Computed values

TiNi2Si3 (space group R3m) was studied in PET-OMat-S (machine-learned potential), where its VRH shear modulus G equals 69.39 GPa, its Hill Young's modulus E_H equals 180.1 GPa, its elastic stiffness constant C11 equals 253.2 GPa, its elastic stiffness constant C12 equals 102.6 GPa, its elastic stiffness constant C13 equals 93.88 GPa and its elastic stiffness constant C33 equals 248.5 GPa.
SnPd2SeS2 (space group C2/m) was studied in PET-OMat-S (machine-learned potential), where its VRH shear modulus G equals 18.72 GPa, its Hill Young's modulus E_H equals 47.94 GPa, its Poisson's ratio (Voigt–Reuss–Hill average) equals 0.281, its v_L (polycrystal) equals 3.159 km s⁻¹, its polycrystalline transverse sound velocity equals 1.745 km s⁻¹ and its elastic-constant Debye temperature T_D equals 208.6 K.
C12H4F4Cl2O2 (space group P-1) was studied in PET-MAD-S 1.6+D3(BJ) (machine-learned potential), where its VRH shear modulus G equals 4.01 GPa, its Hill Young's modulus E_H equals 10.66 GPa and its Poisson's ratio (Voigt–Reuss–Hill average) equals 0.329.
Within SevenNet-0 (machine-learned potential), Y3Ni2AuAl3 (space group P-62m) is found to have a VRH shear modulus G of 20.62 GPa, a Hill Young's modulus E_H of 57.35 GPa, an elastic stiffness constant C11 of 112.2 GPa, an elastic stiffness constant C12 of 69.23 GPa, an elastic stiffness constant C13 of 80.53 GPa and an elastic stiffness constant C33 of 100.9 GPa.
Within r2SCAN, Cs2Te5 (space group C2/m) is found to have a VRH shear modulus G of 7.35 GPa, a Hill Young's modulus E_H of 18.70 GPa, a Poisson's ratio (Voigt–Reuss–Hill average) of 0.272, a v_L (polycrystal) of 2.188 km s⁻¹ and a polycrystalline transverse sound velocity of 1.224 km s⁻¹.
Within SevenNet-0 (machine-learned potential), Co3Cu2In (space group C2/m) is found to have a VRH shear modulus G of 44.20 GPa, a Hill Young's modulus E_H of 120.6 GPa, a Poisson's ratio (Voigt–Reuss–Hill average) of 0.364, a v_L (polycrystal) of 4.774 km s⁻¹, a polycrystalline transverse sound velocity of 2.206 km s⁻¹ and an elastic-constant Debye temperature T_D of 316.6 K.
Within MACE-MPA-0 (machine-learned potential), Ru3Rh3Al2 (space group Pmmm) is found to have a VRH shear modulus G of 64.89 GPa, a Hill Young's modulus E_H of 176.7 GPa, a Poisson's ratio (Voigt–Reuss–Hill average) of 0.362, a v_L (polycrystal) of 5.528 km s⁻¹, a polycrystalline transverse sound velocity of 2.573 km s⁻¹ and an elastic-constant Debye temperature T_D of 357.1 K.
Within PET-OMat-S (machine-learned potential), RbBaCl3 (space group R-3) is found to have a VRH shear modulus G of 4.57 GPa, a Hill Young's modulus E_H of 12.33 GPa, an elastic stiffness constant C11 of 23.76 GPa, an elastic stiffness constant C12 of 14.66 GPa, an elastic stiffness constant C13 of 10.00 GPa and an elastic stiffness constant C33 of 13.64 GPa.
MgGeAs2 (space group I-42d) (at 0.5 GPa) was studied in LDA, where its VRH shear modulus G equals 25.30 GPa, its Hill Young's modulus E_H equals 66.76 GPa, its elastic stiffness constant C11 equals 91.18 GPa, its elastic stiffness constant C12 equals 47.61 GPa and its elastic stiffness constant C13 equals 51.89 GPa.
Ni2SSe (space group I-4m2) was studied in PET-OMat-S (machine-learned potential), where its VRH shear modulus G equals 15.67 GPa, its Hill Young's modulus E_H equals 44.50 GPa, its largest normal-mode wavenumber at the simulation cell's Brillouin-zone center equals 382.0 cm-1, its configurational energy (P-4m2 ordering taken as zero) equals 13.82 meV atom⁻¹ and its Poisson's ratio (Voigt–Reuss–Hill average) equals 0.420.
Experiment gives unstrained Nb0.5Zr0.5 (alloy, bcc, Im-3m) a Debye temperature of 238 K (calorimetric). ZrNb (space group Pmm2) (on the lattice of TaNb) was studied in PET-OMat-S (machine-learned potential), where its VRH shear modulus G equals 18.95 GPa, its Hill Young's modulus E_H equals 54.80 GPa, its Poisson's ratio (Voigt–Reuss–Hill average) equals 0.446, its v_L (polycrystal) equals 4.812 km s⁻¹, its polycrystalline transverse sound velocity equals 1.506 km s⁻¹ and its elastic-constant Debye temperature T_D equals 193.8 K.
Cr3Co (space group Pm-3n) was studied in PET-OMat-S (machine-learned potential), where its VRH shear modulus G equals 105.2 GPa, its Hill Young's modulus E_H equals 272.6 GPa, its elastic stiffness constant C11 equals 415.1 GPa, its elastic stiffness constant C12 equals 126.7 GPa, its elastic stiffness constant C44 equals 84.96 GPa and its Poisson's ratio (Voigt–Reuss–Hill average) equals 0.296.
Cd3N2 (space group R-3c) was studied in PET-OMat-S (machine-learned potential), where its VRH shear modulus G equals 32.23 GPa, its Hill Young's modulus E_H equals 86.60 GPa, its elastic stiffness constant C11 equals 141.8 GPa, its elastic stiffness constant C12 equals 65.24 GPa, its elastic stiffness constant C13 equals 70.45 GPa and its elastic stiffness constant C33 equals 134.3 GPa.
Within PET-MAD-S 1.6 (machine-learned potential), CuGa2PSe2 (space group I-4m2) is found to have a VRH shear modulus G of 33.81 GPa, a Hill Young's modulus E_H of 87.03 GPa, an elastic stiffness constant C11 of 120.6 GPa, an elastic stiffness constant C12 of 29.70 GPa, an elastic stiffness constant C13 of 53.53 GPa and an elastic stiffness constant C33 of 99.04 GPa.
Within PET-OMat-S (machine-learned potential), CoFe7B4 (space group Amm2) is found to have a VRH shear modulus G of 123.7 GPa, a Hill Young's modulus E_H of 315.1 GPa, a Poisson's ratio (Voigt–Reuss–Hill average) of 0.274, a v_L (polycrystal) of 7.232 km s⁻¹, a polycrystalline transverse sound velocity of 4.036 km s⁻¹ and an elastic-constant Debye temperature T_D of 643.5 K.
Within MACE-MPA-0 (machine-learned potential), WFeCo4Al2 (space group R-3m) is found to have a VRH shear modulus G of 62.37 GPa, a Hill Young's modulus E_H of 172.1 GPa, an elastic stiffness constant C11 of 371.4 GPa, an elastic stiffness constant C12 of 188.4 GPa, an elastic stiffness constant C13 of 150.1 GPa and an elastic stiffness constant C33 of 423.4 GPa.
Within r2SCAN, Sn3SeTe2 (space group P-3m1) (on the lattice of Ge3SeTe2) is found to have a VRH shear modulus G of 32.48 GPa, a Hill Young's modulus E_H of 85.76 GPa, a Poisson's ratio (Voigt–Reuss–Hill average) of 0.320, a v_L (polycrystal) of 4.126 km s⁻¹, a polycrystalline transverse sound velocity of 2.123 km s⁻¹ and an elastic-constant Debye temperature T_D of 237.4 K.
Au2In2S3Te (space group C2) was studied in PET-OMat-S (machine-learned potential), where its VRH shear modulus G equals 10.03 GPa, its Hill Young's modulus E_H equals 24.82 GPa, its Poisson's ratio (Voigt–Reuss–Hill average) equals 0.237, its v_L (polycrystal) equals 2.152 km s⁻¹, its polycrystalline transverse sound velocity equals 1.264 km s⁻¹ and its elastic-constant Debye temperature T_D equals 137.4 K.
Y2SiCrO8 (space group I-4) was studied in MACE-MPA-0 (machine-learned potential), where its VRH shear modulus G equals 57.26 GPa, its Hill Young's modulus E_H equals 151.5 GPa, its elastic stiffness constant C11 equals 225.8 GPa, its elastic stiffness constant C12 equals 118.8 GPa, its elastic stiffness constant C13 equals 98.99 GPa and its elastic stiffness constant C33 equals 202.8 GPa.
Within r2SCAN, Cs2NiIClBr2 (space group Pm) is found to have a VRH shear modulus G of 5.80 GPa, a Hill Young's modulus E_H of 14.47 GPa, a Poisson's ratio (Voigt–Reuss–Hill average) of 0.246, a v_L (polycrystal) of 2.179 km s⁻¹ and a polycrystalline transverse sound velocity of 1.264 km s⁻¹.
Within PET-MAD-S 1.6 (machine-learned potential), Al2B2P3Sb (space group R3m) is found to have a VRH shear modulus G of 63.56 GPa, a Hill Young's modulus E_H of 156.7 GPa, an elastic stiffness constant C11 of 188.2 GPa, an elastic stiffness constant C12 of 52.45 GPa, an elastic stiffness constant C13 of 41.13 GPa and an elastic stiffness constant C33 of 234.7 GPa.
HgIn4P4Te (space group R3m) was studied in MACE-MPA-0 (machine-learned potential), where its VRH shear modulus G equals 20.30 GPa, its Hill Young's modulus E_H equals 54.64 GPa, its elastic stiffness constant C11 equals 91.91 GPa, its elastic stiffness constant C12 equals 42.55 GPa, its elastic stiffness constant C13 equals 38.51 GPa and its elastic stiffness constant C33 equals 110.2 GPa.
CaSnCl6 (space group R-3) (constrained to the CaTiCl6 lattice) was studied in PET-OMat-S (machine-learned potential), where its VRH shear modulus G equals 12.42 GPa, its Hill Young's modulus E_H equals 31.38 GPa, its elastic stiffness constant C11 equals 35.22 GPa, its elastic stiffness constant C12 equals 8.79 GPa, its elastic stiffness constant C13 equals 17.96 GPa and its elastic stiffness constant C33 equals 44.33 GPa.
K2CdZnF6 (space group Fm-3m) was studied in PBEsol, where its VRH shear modulus G equals 26.35 GPa, its Hill Young's modulus E_H equals 70.41 GPa, its elastic stiffness constant C11 equals 130.6 GPa, its elastic stiffness constant C12 equals 42.23 GPa and its elastic stiffness constant C44 equals 18.38 GPa.
Within MACE-MPA-0 (machine-learned potential), SrCaGeO4 (space group Cmcm) is found to have a VRH shear modulus G of 75.26 GPa, a Hill Young's modulus E_H of 189.2 GPa, a Poisson's ratio (Voigt–Reuss–Hill average) of 0.257, a v_L (polycrystal) of 6.854 km s⁻¹, a polycrystalline transverse sound velocity of 3.920 km s⁻¹ and an elastic-constant Debye temperature T_D of 554.3 K.
Within PET-OMAD-S (machine-learned potential), Cd3Hg2Te5 (space group Imm2) is found to have a VRH shear modulus G of 11.60 GPa, a Hill Young's modulus E_H of 31.70 GPa, a Poisson's ratio (Voigt–Reuss–Hill average) of 0.366, a v_L (polycrystal) of 2.876 km s⁻¹, a polycrystalline transverse sound velocity of 1.322 km s⁻¹ and an elastic-constant Debye temperature T_D of 136.3 K.
HgCdZn5O7 (space group R3m) was studied in MACE-MPA-0 (machine-learned potential), where its VRH shear modulus G equals 27.71 GPa, its Hill Young's modulus E_H equals 76.74 GPa, its elastic stiffness constant C11 equals 155.7 GPa, its elastic stiffness constant C12 equals 81.69 GPa, its elastic stiffness constant C13 equals 79.34 GPa and its elastic stiffness constant C33 equals 213.4 GPa.
Within MACE-MPA-0 (machine-learned potential), Pd6NiAg (space group P4/mmm) is found to have a VRH shear modulus G of 46.65 GPa, a Hill Young's modulus E_H of 125.9 GPa, an elastic stiffness constant C11 of 170.0 GPa, an elastic stiffness constant C12 of 125.3 GPa, an elastic stiffness constant C13 of 123.6 GPa and an elastic stiffness constant C33 of 173.2 GPa.
Cs3RhF6 (space group R-3) was studied in PET-MAD-S 1.6 (machine-learned potential), where its VRH shear modulus G equals 9.11 GPa, its Hill Young's modulus E_H equals 25.15 GPa, its elastic stiffness constant C11 equals 47.74 GPa, its elastic stiffness constant C12 equals 31.68 GPa, its elastic stiffness constant C13 equals 27.24 GPa and its elastic stiffness constant C33 equals 47.79 GPa.
Within PET-OMat-S (machine-learned potential), Nb4ZrB6 (space group Cmmm) is found to have a VRH shear modulus G of 196.0 GPa, a Hill Young's modulus E_H of 467.0 GPa, a Poisson's ratio (Voigt–Reuss–Hill average) of 0.191, a v_L (polycrystal) of 8.503 km s⁻¹, a polycrystalline transverse sound velocity of 5.253 km s⁻¹ and an elastic-constant Debye temperature T_D of 770.6 K.
Within EAM (force field), Co8Pd3 (space group C2/m) is found to have a VRH shear modulus G of 55.34 GPa, a Hill Young's modulus E_H of 150.3 GPa, a Poisson's ratio (Voigt–Reuss–Hill average) of 0.358, a v_L (polycrystal) of 5.089 km s⁻¹, a polycrystalline transverse sound velocity of 2.393 km s⁻¹ and an elastic-constant Debye temperature T_D of 346.9 K.
Ca2PbI6 (space group P-31m) was studied in PET-OMat-S+D3(BJ) (machine-learned potential), where its VRH shear modulus G equals 7.16 GPa, its Hill Young's modulus E_H equals 18.26 GPa, its elastic stiffness constant C11 equals 29.01 GPa, its elastic stiffness constant C12 equals 8.48 GPa, its elastic stiffness constant C13 equals 8.09 GPa and its elastic stiffness constant C33 equals 17.91 GPa.